formula	case	method	remark	⁷¹Ga QCC (C_Q) [MHz]
am-InGaZnO4	Ga atom (bonded to 5 O; 2.79 Å from the defect) at an O vacancy holding one H (charge +1; as H on metal; the missing O was bonded to 1 In, 1 Ga and 1 Zn; nearest metals Ga at 2.0 Å, In at 2.3 Å, Zn at 2.5 Å, Ga at 2.8 Å and Ga at 3.2 Å)	LAK on r2SCAN geometries	such values missed their lab check; a learned potential made the glass	17.8